Computed values

compound	symmetry	theory	result
CdNi(CN)2	P31m	r²SCAN	ρ_calc 4.46 g cm⁻³; energy above the convex hull of competing phases 383 meV atom⁻¹; cohesive energy (E_coh) 4.74 eV atom⁻¹
Au₃BO₃	R3̄c	r²SCAN	ρ_calc 10.63 g cm⁻³; energy above the convex hull of competing phases 122 meV atom⁻¹; cohesive energy (E_coh) 4.41 eV atom⁻¹
Be₂CrN₃	P6₃/mmc	r²SCAN	ρ_calc 4.04 g cm⁻³; energy above the convex hull of competing phases 219 meV atom⁻¹; cohesive energy (E_coh) 4.99 eV atom⁻¹; DOS(E_F) 0.22 per eV per atom
LaBi₂I₄Br	P2₁/m	r2SCAN+rVV10	ρ_calc 6.05 g cm⁻³; cohesive energy (E_coh) 3.20 eV atom⁻¹